When the reaction Se-Se + HBr → Se-Br + H-Se of one molecule with one Se-Se bond in GeSe$_{2}$ in the amorphous state (one 2.34 Å bond taken as representative, with the attacked Se bonded to 1 Se and 1 Ge and the leaving Se bonded to 1 Se and 1 Ge at an angle of 102° to the bond) is calculated with transition-state theory on r2SCAN+rVV10 (remark: not checked against measurements; a learned potential made the glass; may be several orders of magnitude too high; the highest of 2 saddles; the attacked bond doesn't fully break; no tunnelling or back reaction), the log10(k/s⁻¹) at 25 °C, with the molecule already next to the bond is -16.7 and the log₁₀ of the pseudo-first-order rate constant per bond in s⁻¹, in equilibrium with gas at 1 bar and 25 °C is -16.9.
We ran RPBE + harmonic transition-state theory on rescaled rev-vdW-DF2 geometries and vibrations on outward diffusion of C at the Si-terminated ZrSi2(021) surface (axes c < a < b, 1.6 C atoms/nm², from its most stable site up to 2.58 Å deep to that on the surface) (remark: not checked against measurements; a host atom moved far off its site) and found that its log10 k (k in s⁻¹) at 200 °C is 2.7, its log10 k (k in s⁻¹) at 300 °C is 4.5 and its log10 k (k in s⁻¹) at 400 °C is 5.8.
We ran transition-state theory on r2SCAN+rVV10 on the reaction Si-H + HCl → Si-Cl + H2 of one molecule with one Si-H bond in hydrogenated amorphous silicon carbonitride (a-SiCN:H, 21 at.% H, Si$_{46}$N$_{32}$C$_{26}$H$_{28}$ cell) (at one 1.49 Å bond picked for a low transition state and for a low product, with the attacked Si bonded to 1 H, 2 N and 1 C, and the leaving H to 1 Si) (remark: not checked against measurements; the glass is a bond-switching model; this glass's gap and easiest reactions may be those of defects; may be several orders of magnitude too high; no tunnelling or back reaction) and found that its log10(k/s⁻¹) at 25 °C, with the molecule already next to the bond is -4.4 and its log₁₀ of the pseudo-first-order rate constant per bond in s⁻¹, in equilibrium with gas at 1 bar and 25 °C is -7.8.
When outward fluorine transport at the (10-11)-oriented ruthenium surface (1.5 F/nm², most stable site at 2.15–4.3 Å depth → most stable site at depth ≤ 2.15 Å) is calculated with r2SCAN+rVV10 + harmonic transition-state theory on rescaled rev-vdW-DF2 geometries and vibrations (remark: not checked against measurements; metastable, as a structure with a displaced host atom lies lower; the saddle leads to a state with a displaced host atom), the log10 k (k in s⁻¹) at 200 °C is 5.9, the log10 k (k in s⁻¹) at 300 °C is 7.2 and the log10 k (k in s⁻¹) at 400 °C is 8.1.
We ran rev-vdW-DF2 + harmonic transition-state theory on N diffusion into the Mo(111) surface (5.8 at./nm² of adsorbed N (3 per simulation cell), weakest-bound atom migrating from the shallower (≤ 2.15 Å) to the deeper (2.15–4.3 Å) subsurface region, most stable site in each, others as surface spectators) (remark: not checked against measurements) and found that its log10 k (k in s⁻¹) at 200 °C is -3.5, its log10 k (k in s⁻¹) at 300 °C is -0.6 and its log10 k (k in s⁻¹) at 400 °C is 1.4.
We ran transition-state theory on r2SCAN+rVV10 on the reaction Al-O + H2 → Al-H + H-O of one molecule with one Al-O bond in HfAl$_{2}$O$_{5}$ in the amorphous state (one representative site: d(Al–O) = 1.79 Å, attacked Al neighbors 4 O, leaving O neighbors 1 Al + 2 Hf, ∠Al–O–X = 120°, 128° from this bond) (remark: not checked against measurements; a learned potential made the glass; other bonds change too; may be several orders of magnitude too high; the search is unsure in glasses with a metal; the attacked bond doesn't fully break; no tunnelling or back reaction) and found that its log10(k/s⁻¹) at 25 °C, with the molecule already next to the bond is -25.4 and its log₁₀ of the pseudo-first-order rate constant per bond in s⁻¹, in equilibrium with gas at 1 bar and 25 °C is -37.2.
We ran BEEF-vdW + harmonic transition-state theory on rescaled rev-vdW-DF2 geometries and vibrations on outward diffusion of N at the Si-terminated tetragonal WSi2(112) surface (the most weakly bound atom of an adsorbed layer of 4.8 N atoms/nm² (4 per cell), with the others left on the surface, from its most stable site 2.15 to 4.3 Å deep to that up to 2.15 Å deep) (remark: not checked against measurements) and found that its log10 k (k in s⁻¹) at 200 °C is 6.9, its log10 k (k in s⁻¹) at 300 °C is 8.0 and its log10 k (k in s⁻¹) at 400 °C is 8.8.
When inward hopping of O atoms at the stepped (211) facet of Rh (θ_O = 9.9 nm⁻² (7 atoms/cell), least-bound adatom, IS: lowest on-surface minimum, FS: lowest subsurface minimum at depth ≤ 2.15 Å, rest of the adlayer still adsorbed) is calculated with RPBE + harmonic transition-state theory on rescaled rev-vdW-DF2 geometries and vibrations (remark: not checked against measurements; rough, as the saddle is mainly a motion of other atoms; the saddle leads to a state with another adatom moved), the log10 k (k in s⁻¹) at 200 °C is -1.8, the log10 k (k in s⁻¹) at 300 °C is 0.8 and the log10 k (k in s⁻¹) at 400 °C is 2.7.
When the reaction Si-Si + H2S → Si-SH + H-Si of one molecule with one Si-Si bond in hydrogenated amorphous silicon-carbon alloy (a-SiC:H) with 42 at.% H (model composition Si$_{40}$C$_{44}$H$_{60}$) (at one 2.39 Å bond picked for a low product, with the attacked Si bonded to 2 C and 2 Si, and the leaving Si to 1 H, 2 C and 1 Si at angles of 98°, 116° and 116° to the bond) is calculated with transition-state theory on r2SCAN+rVV10 (remark: not checked against measurements; the glass is a bond-switching model; other bonds change too; may be several orders of magnitude too high; no tunnelling or back reaction), the log10(k/s⁻¹) at 25 °C, with the molecule already next to the bond is -12.7 and the log₁₀ of the pseudo-first-order rate constant per bond in s⁻¹, in equilibrium with gas at 1 bar and 25 °C is -27.1.
When outward diffusion of O at the Al-terminated γ-TiAl(110) surface (indices of the four-atom cell, the most weakly bound atom of an adsorbed layer of 10.2 O atoms/nm² (7 per cell), with the others left on the surface, from its most stable site up to 2.15 Å deep to that on the surface) is calculated with r2SCAN+rVV10 + harmonic transition-state theory on rescaled rev-vdW-DF2 geometries and vibrations (remark: not checked against measurements; the slab may have a lower magnetic state; metastable, as a structure with another adatom moved lies lower; a lower minimum on the inner side makes the barrier from there higher; the saddle leads to a state with another adatom moved), the log10 k (k in s⁻¹) at 200 °C is 5.5, the log10 k (k in s⁻¹) at 300 °C is 6.9 and the log10 k (k in s⁻¹) at 400 °C is 7.8.
We ran transition-state theory on r2SCAN+rVV10 on the reaction La-O + CH3OH → La-OCH3 + H-O of one molecule with one La-O bond in LaAlO$_{3}$ in the amorphous state (single representative site, r(La–O) = 2.64 Å, 7 O on the attacked La, 2 Al + 1 La on the leaving O, angles to the bond 92°/113°) (remark: not checked against measurements; a learned potential made the glass; other bonds change too; the search is unsure in glasses with a metal; rough, as the saddle's unstable mode wasn't resolved; the attacked bond doesn't fully break; no tunnelling or back reaction) and found that its log10(k/s⁻¹) at 400 °C, with the molecule already next to the bond is 9.4, its log₁₀ of the pseudo-first-order rate constant per bond in s⁻¹, in equilibrium with gas at 1 bar and 400 °C is -14.5, its log10(k/s⁻¹) at 900 °C, with the molecule already next to the bond is 10.8 and its log₁₀ of the pseudo-first-order rate constant per bond in s⁻¹, in equilibrium with gas at 1 bar and 900 °C is -7.2.
When N diffusion into the Pt(111) surface (10.6 at./nm² of adsorbed N (5 per simulation cell), weakest-bound atom migrating from the shallower (≤ 2.15 Å) to the deeper (2.15–4.3 Å) subsurface region, most stable site in each, others as surface spectators) is calculated with RPBE + harmonic transition-state theory on rescaled rev-vdW-DF2 geometries and vibrations (remark: not checked against measurements), the log10 k (k in s⁻¹) at 200 °C is 1.7, the log10 k (k in s⁻¹) at 300 °C is 3.7 and the log10 k (k in s⁻¹) at 400 °C is 5.2.
When outward B transport at the C49-TiSi$_{2}$(021) surface terminated by Si (axes a < c < b, 1.2 B atoms/nm², from its most stable site 2.37 to 4.73 Å deep to that up to 2.37 Å deep) is calculated with rev-vdW-DF2 + harmonic transition-state theory (remark: not checked against measurements; the real surface would probably be partly covered by its own adatoms; a host atom moved far off its site; the saddle leads to a state with a displaced host atom), the log10 k (k in s⁻¹) at 200 °C is 0.1, the log10 k (k in s⁻¹) at 300 °C is 2.3 and the log10 k (k in s⁻¹) at 400 °C is 3.9.
When outward diffusion of N at the Al-terminated θ-CuAl2(001) surface (the most weakly bound atom of an adsorbed layer of 9.6 N atoms/nm² (7 per cell), with the others left on the surface, from its most stable site 2.15 to 5 Å deep to that up to 2.15 Å deep) is calculated with RPBE + harmonic transition-state theory on rescaled rev-vdW-DF2 geometries and vibrations (remark: not checked against measurements; the layer reconstructs the surface, and other reconstructions may be lower; a whole plane shifted sideways, so it may depend on the slab's size; metastable, as a structure with another adatom moved lies lower; a lower minimum on the inner side makes the barrier from there higher; the saddle leads to a state with another adatom moved), the log10 k (k in s⁻¹) at 200 °C is 1.7, the log10 k (k in s⁻¹) at 300 °C is 3.7 and the log10 k (k in s⁻¹) at 400 °C is 5.1.
When penetration of atomic phosphorus into the silicon-terminated (111) surface of CoSi$_{2}$ (θ_P = 2.0 atoms/nm², lowest surface minimum → lowest subsurface minimum ≤ 2.58 Å deep) is calculated with BEEF-vdW + harmonic transition-state theory on rescaled rev-vdW-DF2 geometries and vibrations (remark: not checked against measurements; the thin clean slab is slightly more stable with its upper planes slid; the saddle leads to a state with a displaced host atom), the log10 k (k in s⁻¹) at 200 °C is -21.1, the log10 k (k in s⁻¹) at 300 °C is -15.3 and the log10 k (k in s⁻¹) at 400 °C is -11.2.
We ran RPBE + harmonic transition-state theory on rescaled rev-vdW-DF2 geometries and vibrations on penetration of atomic chlorine into the silicon-terminated (011) surface of IrSi (b < a < c setting, 1.3 Cl/nm², from the most stable surface site to the most stable site within 2.15 Å of the surface) (remark: not checked against measurements; a whole plane shifted sideways, so it may depend on the slab's size; the saddle leads to a state with a displaced host atom) and found that its log10 k (k in s⁻¹) at 200 °C is -63.7, its log10 k (k in s⁻¹) at 300 °C is -50.5 and its log10 k (k in s⁻¹) at 400 °C is -41.2.
When the reaction W-O + H2S → W-SH + H-O of one molecule with one W-O bond in WO$_{3}$ in the amorphous state (single typical site: bond length 2.02 Å, W under attack with 5 O neighbors, departing O with 2 W neighbors and a bond angle of 170°) is calculated with transition-state theory on r2SCAN+rVV10 (remark: not checked against measurements; a learned potential made the glass; other bonds change too; its cells are open ones, with large voids; may be several orders of magnitude too high; the search is unsure in glasses with a metal; rough, as the saddle's unstable mode wasn't resolved; the attacked bond doesn't fully break; no tunnelling or back reaction), the log10(k/s⁻¹) at 25 °C, with the molecule already next to the bond is -7.1 and the log₁₀ of the pseudo-first-order rate constant per bond in s⁻¹, in equilibrium with gas at 1 bar and 25 °C is -7.1.
When the reaction C-C + HBr → C-Br + H-C of one molecule with one C-C bond in a-C:H with a hydrogen content of 36 at.% (simulation cell C$_{96}$H$_{54}$) (single bond picked as typical, 1.57 Å, attacked C with 1 H and 3 C, leaving C with 4 C, bond angles to it 98°, 104° and 121°) is calculated with transition-state theory on r2SCAN+rVV10 (remark: not checked against measurements; the glass is a bond-switching model; may be several orders of magnitude too high; the highest of 2 saddles; rough, as the saddle's unstable mode wasn't resolved; the product is barely a minimum; no tunnelling or back reaction), the log10(k/s⁻¹) at 25 °C, with the molecule already next to the bond is -35.7 and the log₁₀ of the pseudo-first-order rate constant per bond in s⁻¹, in equilibrium with gas at 1 bar and 25 °C is -67.8.
When outward B migration at ferromagnetic Ni(100) (1.8 B/nm², most stable site at 2.15–4.3 Å depth → most stable site at depth ≤ 2.15 Å) is calculated with r2SCAN+rVV10 + harmonic transition-state theory on rescaled rev-vdW-DF2 geometries and vibrations (remark: not checked against measurements; a whole plane shifted sideways, so it may depend on the slab's size; the saddle leads to a state with a displaced host atom), the log10 k (k in s⁻¹) at 200 °C is 4.3, the log10 k (k in s⁻¹) at 300 °C is 5.9 and the log10 k (k in s⁻¹) at 400 °C is 7.0.
We ran RPBE + harmonic transition-state theory on rescaled rev-vdW-DF2 geometries and vibrations on B out-diffusion at Si-terminated PtSi(011) (cell axes b < a < c, 1.3 B per nm², starting at the favoured site 2.37–4.73 Å deep and ending at the favoured site ≤ 2.37 Å deep) (remark: not checked against measurements; a host atom moved far off its site) and found that its log10 k (k in s⁻¹) at 200 °C is 2.8, its log10 k (k in s⁻¹) at 300 °C is 4.6 and its log10 k (k in s⁻¹) at 400 °C is 5.9.
We ran r2SCAN+rVV10 + harmonic transition-state theory on rescaled rev-vdW-DF2 geometries and vibrations on outward H diffusion at the N-terminated (10-11) surface of ε-TaN (1.2 H atoms/nm², from the most stable subsurface site within 2.15 Å of the surface to the most stable surface site, tunneling neglected) (remark: not checked against measurements) and found that its log10 k (k in s⁻¹) at 200 °C is 12.8, its log10 k (k in s⁻¹) at 300 °C is 12.9 and its log10 k (k in s⁻¹) at 400 °C is 13.0.
We ran rev-vdW-DF2 + harmonic transition-state theory on inward diffusion of P at the Nb(110) surface (1.6 P atoms/nm², from its most stable site on the surface to that 2.15 to 4.3 Å deep) (remark: not checked against measurements) and found that its log10 k (k in s⁻¹) at 200 °C is -25.7, its log10 k (k in s⁻¹) at 300 °C is -19.1 and its log10 k (k in s⁻¹) at 400 °C is -14.4.
When out-diffusion of N toward the Mo/Si-terminated t-MoSi$_{2}$(110) surface (least strongly bound atom of the N adlayer (9.3 nm⁻², 5 per cell), from its lowest-energy site within 2.15 Å below the surface to its lowest-energy adsorption site, other adatoms remaining on the surface) is calculated with RPBE + harmonic transition-state theory on rescaled rev-vdW-DF2 geometries and vibrations (remark: not checked against measurements; the layer reconstructs the surface, and other reconstructions may be lower; a whole plane shifted sideways, so it may depend on the slab's size), the log10 k (k in s⁻¹) at 200 °C is -5.6, the log10 k (k in s⁻¹) at 300 °C is -2.3 and the log10 k (k in s⁻¹) at 400 °C is 0.0.
When S diffusion into the Pd(111) surface (S areal density 1.7 nm⁻², from the energetically preferred site in the top 2.15 Å to that 2.15–4.3 Å below the surface) is calculated with BEEF-vdW + harmonic transition-state theory on rescaled rev-vdW-DF2 geometries and vibrations (remark: not checked against measurements; a host atom moved far off its site; the saddle leads to a state with a displaced host atom), the log10 k (k in s⁻¹) at 200 °C is -1.8, the log10 k (k in s⁻¹) at 300 °C is 0.7 and the log10 k (k in s⁻¹) at 400 °C is 2.5.
When the reaction Si-O + NH3 → Si-NH2 + H-O of one molecule with one Si-O bond in Y$_{2}$Si$_{2}$O$_{7}$ in the amorphous state (at one 1.61 Å bond chosen for a low-energy saddle point, where the Si under attack has 4 O neighbours and the leaving O has 1 Si and 2 Y, its other bonds lying at 120° and 130° to this one) is calculated with transition-state theory on r2SCAN+rVV10 (remark: not checked against measurements; a learned potential made the glass; other bonds change too; may be several orders of magnitude too high; the search is unsure in glasses with a metal; includes the molecule's move from another atom, where it may react more easily; rough, as the saddle's unstable mode wasn't resolved; the attacked bond doesn't fully break; a higher saddle may lie on the way; no tunnelling or back reaction), the log10(k/s⁻¹) at 25 °C, with the molecule already next to the bond is -11.4.
We ran RPBE + harmonic transition-state theory on rescaled rev-vdW-DF2 geometries and vibrations on penetration of atomic fluorine into the aluminum-terminated (110) surface of Al$_{3}$Ti (F areal density 1.4 nm⁻², from the energetically preferred site in the top 2.15 Å to that 2.15–5 Å below the surface) (remark: not checked against measurements) and found that its log10 k (k in s⁻¹) at 200 °C is 9.5, its log10 k (k in s⁻¹) at 300 °C is 10.0 and its log10 k (k in s⁻¹) at 400 °C is 10.4.
When outward diffusion of F at the Ti(0001) surface (1.9 F atoms/nm², from its most stable site up to 2.15 Å deep to that on the surface) is calculated with r2SCAN+rVV10 + harmonic transition-state theory on rescaled rev-vdW-DF2 geometries and vibrations (remark: not checked against measurements; magnetic, but relaxed without spin), the log10 k (k in s⁻¹) at 200 °C is 10.5, the log10 k (k in s⁻¹) at 300 °C is 10.9 and the log10 k (k in s⁻¹) at 400 °C is 11.2.
We ran transition-state theory on r2SCAN+rVV10 on the reaction As-As + H2 → As-H + H-As of one molecule with one As-As bond in As$_{2}$Se$_{3}$ in the amorphous state (at one 2.54 Å bond picked for a low product, with the attacked As bonded to 2 Se and 1 As, and the leaving As to 2 Se and 1 As at angles of 84° and 114° to the bond) (remark: not checked against measurements; a learned potential made the glass; may be several orders of magnitude too high; rough, as the saddle's unstable mode wasn't resolved; a higher saddle may lie on the way; no tunnelling or back reaction) and found that its log10(k/s⁻¹) at 25 °C, with the molecule already next to the bond is -17.5 and its log₁₀ of the pseudo-first-order rate constant per bond in s⁻¹, in equilibrium with gas at 1 bar and 25 °C is -24.5.
When the reaction Y-O + NH3 → Y-NH2 + H-O of one molecule with one Y-O bond in Y$_{2}$O$_{3}$ in the amorphous state (for a single typical 2.44 Å bond, target Y 6-fold coordinated by O, leaving O 4-fold by Y at 100°, 106° and 142° to the bond) is calculated with transition-state theory on r2SCAN+rVV10 (remark: not checked against measurements; a learned potential made the glass; other bonds change too; the search is unsure in glasses with a metal; includes the molecule's move from another atom, where it may react more easily; the attacked bond doesn't fully break; no tunnelling or back reaction), the log10(k/s⁻¹) at 400 °C, with the molecule already next to the bond is 2.7 and the log10(k/s⁻¹) at 900 °C, with the molecule already next to the bond is 7.2.
When the reaction Ge-Se + H2O → Ge-OH + H-Se of one molecule with one Ge-Se bond in GeSe in the amorphous state (one typical site, bond length 2.37 Å, attacked Ge bound to 2 Se and 2 Ge, leaving Se bound to 2 Ge with a bond angle of 107°) is calculated with transition-state theory on r2SCAN+rVV10 (remark: not checked against measurements; a learned potential made the glass; other bonds change too; may be several orders of magnitude too high; the highest of 2 saddles; includes the molecule's move from another atom, where it may react more easily; no tunnelling or back reaction), the log10(k/s⁻¹) at 25 °C, with the molecule already next to the bond is -3.6.
When outward N migration at ferromagnetic Co(0001) (5 N adatoms per cell (10.5 per nm²), the least tightly bound one going from its lowest-energy absorbed state 2.15–4.3 Å deep to the lowest-energy one up to 2.15 Å deep, the rest staying on the surface) is calculated with r2SCAN+rVV10 + harmonic transition-state theory on rescaled rev-vdW-DF2 geometries and vibrations (remark: not checked against measurements), the log10 k (k in s⁻¹) at 200 °C is -2.8, the log10 k (k in s⁻¹) at 300 °C is -0.1 and the log10 k (k in s⁻¹) at 400 °C is 1.9.
When outward diffusion of H at the Si/Ti-terminated Ti5Si3(0001) surface (2.1 H atoms/nm², from its most stable site 2.15 to 4.3 Å deep to that up to 2.15 Å deep, no tunneling) is calculated with BEEF-vdW + harmonic transition-state theory on rescaled rev-vdW-DF2 geometries and vibrations (remark: not checked against measurements), the log10 k (k in s⁻¹) at 200 °C is 7.9, the log10 k (k in s⁻¹) at 300 °C is 8.8 and the log10 k (k in s⁻¹) at 400 °C is 9.4.